Calculated properties

We ran transition-state theory on r²SCAN+rVV10 (no better than guessing on published processes) on the initial uptake of (cyclopentadienyl)tris(dimethylamido)hafnium after the inhibitor thiophene (100 Pa; a full layer wherever it stays) on clean W(110) surface versus an a-SiO₂ surface with 4.1 OH groups per nm² (under 10 Pa of precursor) (remark: this method missed its lab check on sticking probabilities; first steps on ideal surfaces, not a film's selectivity; one patch of a glass that a learned potential made; the slab has a lower form; this approach missed its lab check on selectivity; uptake on W(110) is rough) and found that its log10 uptake rate on W(110) minus log10 uptake rate on SiO₂ at 150 °C is -11.9, its log10 uptake rate on W(110) minus log10 uptake rate on SiO₂ at 250 °C is -11.7 and its log10 uptake rate on W(110) minus log10 uptake rate on SiO₂ at 350 °C is -11.6.